## hexagonal La2O3 [P-3m1], F on O's site, charge 0, spin 1/2, on the O site with 6 La at a mean 2.73 Å, about C3v symmetry, nucleus: La with 7 O at 2.35 to 2.73 Å, 3.88 Å from the atom with the most spin, mean of 3 alike
HSE06 results
remark: hardly checked against measurements for such a metal; this charge is never the stable one; the defect's images may have set the spin's place; the orbital term is left out, and may be large; the isotropic part lacks core polarization
A_iso(¹³⁹La): 2.20 MHz
b(¹³⁹La) (A∥ = a_iso + 2b): -0.07 MHz